Computed values

Calculations on M'-YTaO4 (P2/c) (started as Pc) with SevenNet-l3i5+D3(BJ) (machine-learned potential) yield a ΔE (vs. P2/c phase) of 0.00 meV/atom.
With PBE, we obtain for zincblende SnGe a ΔE (vs. P2/c phase) of -132.2 meV/atom.